Calculated properties

DFT-PBEsol predicts that FePt3Ni8 (P2/m) has a density of states within about 0.4 eV of the Fermi energy of 1.324 states/eV per atom, a spin polarisation in the vicinity of the Fermi level of -45.09 % and a highest spin moment of any atom of 2.880 μB.
LAK predicts that AgSnBi (P-43m) has a density of states within about 0.4 eV of the Fermi energy of 0.550 states/eV per atom.
r²SCAN+rVV10 gives MoPt3Se8 (C2/m) a density of states within about 0.4 eV of the Fermi energy of 0.345 states/eV per atom.
mBEEF gives ZrCoSi (Pnma) (under biaxial strain of +3% in the (100) plane) a density of states within about 0.4 eV of the Fermi energy of 0.707 states/eV per atom.
WC predicts that Ag2P2S7 (C2/m) has a density of states within about 0.4 eV of the Fermi energy of 0.586 states/eV per atom.
MGGAC gives Cr3WB4 (Pc) (under biaxial strain of +2.4% in the (001) plane) a density of states within about 0.4 eV of the Fermi energy of 0.563 states/eV per atom.
rev-vdW-DF2 gives Au3NiSn3 (R-3) a density of states within about 0.4 eV of the Fermi energy of 0.463 states/eV per atom.
optB88-vdW predicts that BaPb3 (R-3m) has a density of states within about 0.4 eV of the Fermi energy of 0.527 states/eV per atom.
DFT-PBEsol gives CoFe7B4 (Amm2) (under an applied pressure of 9 GPa) a density of states within about 0.4 eV of the Fermi energy of 0.890 states/eV per atom, a spin polarisation in the vicinity of the Fermi level of -4.32 % and a highest spin moment of any atom of 1.745 μB.
v2-sregTM gives In3Al4P4Bi3 (R3m) a density of states within about 0.4 eV of the Fermi energy of 0.282 states/eV per atom.
r²SCAN+rVV10 gives Mo4Co2CuNi (Pmm2) a density of states within about 0.4 eV of the Fermi energy of 0.786 states/eV per atom.
DFT (LDA) predicts that C26H12Br4FeO2S12 (C2/c) has a density of states within about 0.4 eV of the Fermi energy of 0.105 states/eV per atom, a spin polarisation in the vicinity of the Fermi level of -36.58 % and a highest spin moment of any atom of 3.576 μB.